Computed values

Q: What does MS2 give for B1-molybdenum mononitride (remark: doubtful: it includes the strain energy of another functional's geometry)?
A: The relative total energy (P63mc phase taken as zero) is 421.9 meV/atom.

Task: estimate the PET-MAD-S 1.6 (machine-learned potential) result for silicon carbide (SiC) in P63/mmc.
Answer: relative total energy (P63mc phase taken as zero) 886.3 meV/atom

Q: What does PBEsol give for zinc sulphide (ZnS) in P63/mmc?
A: The relative total energy (P63mc phase taken as zero) is 293.7 meV/atom.

Q: What does PET-OMat-S (machine-learned potential) give for B3 magnesium selenide?
A: The relative total energy (P63mc phase taken as zero) is 0.53 meV/atom.

Q: What does WC give for tetragonal silver(I) iodide in P4/nmm (remark: doubtful: it includes the strain energy of another functional's geometry)?
A: The relative total energy (P63mc phase taken as zero) is 6.12 meV/atom.

Task: estimate the MACE-MPA-0 (machine-learned potential) result for hexagonal gallium(II) telluride (remark: doubtful: it includes the strain energy of another functional's geometry).
Answer: relative total energy (P63mc phase taken as zero) 0.21 meV/atom

Q: What does PET-OMAD-S (machine-learned potential) give for Zn2SSe in R3m?
A: The relative total energy (P63mc phase taken as zero) is -2.09 meV/atom.

Task: estimate the PET-OMat-S (machine-learned potential) result for rock-salt gallium(III) nitride in Fm-3m (remark: doubtful: it includes the strain energy of another functional's geometry).
Answer: relative total energy (P63mc phase taken as zero) 196.1 meV/atom